## rhombohedral Sc2Pd3Au3 in R32
r2SCAN results
absolute value of eQV_zz/h at the palladium nucleus: 146 MHz
highest nuclear quadrupole resonance frequency of palladium: 43.8 MHz

## trigonal KCaPrCl6 in P-31c
r2SCAN+rVV10 results
absolute value of eQV_zz/h at the calcium nucleus: 0.329 MHz
highest nuclear quadrupole resonance frequency of calcium: 0.070 MHz
Vzz at the Cl nucleus: -2.96 ×10²¹ V/m²
EFG asymmetry (Cl): 0.40
absolute value of eQV_zz/h at the chlorine nucleus: 5.85 MHz
highest nuclear quadrupole resonance frequency of chlorine: 3.00 MHz